At the r2SCAN level, orthorhombic B4Cr3Mn3 (space group Amm2, no. 38) shows a shear modulus of elasticity of 196 GPa, a Young's modulus (Y) of 458 GPa, a Poisson coefficient of 0.17, a mass per unit volume of 6.74 g/cm^3, a bulk modulus under hydrostatic loading of 231 GPa and a universal anisotropy index A^U of 0.16.
At the r2SCAN level, orthorhombic Ge2Y (space group Cmcm, no. 63) shows a shear modulus of elasticity of 49.9 GPa, a Young's modulus (Y) of 124 GPa, a Poisson coefficient of 0.24, a mass per unit volume of 6.03 g/cm^3, a bulk modulus under hydrostatic loading of 77.3 GPa and a universal anisotropy index A^U of 0.77.
According to r2SCAN, orthorhombic P5Sc4Zr (space group Immm, no. 71) has a shear modulus of elasticity of 76.8 GPa, a Young's modulus (Y) of 187 GPa, a Poisson coefficient of 0.22, a mass per unit volume of 3.79 g/cm^3, a bulk modulus under hydrostatic loading of 111 GPa and a universal anisotropy index A^U of 0.35.
At the r2SCAN level, rhombohedral Ca2MgPt3 (space group R-3m, no. 166) shows a shear modulus of elasticity of 45.3 GPa, a Young's modulus (Y) of 119 GPa, a Poisson coefficient of 0.32, a mass per unit volume of 9.99 g/cm^3, a bulk modulus under hydrostatic loading of 108 GPa and a universal anisotropy index A^U of 0.68.